r²SCAN predicts that Ag2 Ga1 In1 [P4/mmm, No. 123] (lattice parameters set to Ag<sub>2</sub>InSn values) has an average nearest-neighbour interatomic distance of 3.095 angstrom and an average Ga-site bond length (12 nearest neighbors) of 3.100 angstrom.
GGA-PBEsol predicts that hexagonal TiB<sub>2</sub> (under biaxial strain of -4.5% in the (0001) plane, other dimensions fixed) has an average nearest-neighbour interatomic distance of 1.877 angstrom, a shortest B–neighbor distance in the first coordination shell of 1.664 angstrom and a longest B–neighbour distance in the first coordination sphere of 1.664 angstrom.
GGA-PBEsol gives AlB2-type HfB2 [P6/mmm] (+3% shear strain between [1-100] and [11-20]) an average nearest-neighbour interatomic distance of 2.014 angstrom, a shortest Hf–neighbor distance in the first coordination shell of 2.479 angstrom and a longest Hf–neighbour distance in the first coordination sphere of 2.512 angstrom.
GGA-PBEsol gives Sn [P63/mmc] an average nearest-neighbour interatomic distance of 2.824 angstrom, a cell length a of 4.618 angstrom, a c-axis lattice parameter of 15.09 angstrom and an average Sn-site bond length (4 nearest neighbors) of 2.829 angstrom.
GGA-PBEsol predicts that N2 Ta1 V1 [Imm2, No. 44] (lattice parameters set to VWN<sub>2</sub> values) has an average nearest-neighbour interatomic distance of 2.094 angstrom and an average Ta-site bond length (6 nearest neighbors) of 2.119 angstrom.
GGA-PBEsol predicts that wurtzite ZnS (under biaxial strain of +1.6% in the (0001) plane, other dimensions fixed) has an average nearest-neighbour interatomic distance of 2.340 angstrom, a shortest Zn–neighbor distance in the first coordination shell of 2.340 angstrom and a longest Zn–neighbour distance in the first coordination sphere of 2.345 angstrom.
GGA-PBEsol predicts that NiCu [R-3m] (on the lattice of PtCu) has an average nearest-neighbour interatomic distance of 2.637 angstrom and an average Ni-site bond length (12 nearest neighbors) of 2.666 angstrom.
r²SCAN gives Ga2 N4 Sc1 Y1 [P4mm, No. 99] (lattice parameters set to YScIn<sub>2</sub>N<sub>4</sub> values) an average nearest-neighbour interatomic distance of 2.116 angstrom and an average Ga-site bond length (6 nearest neighbors) of 2.317 angstrom.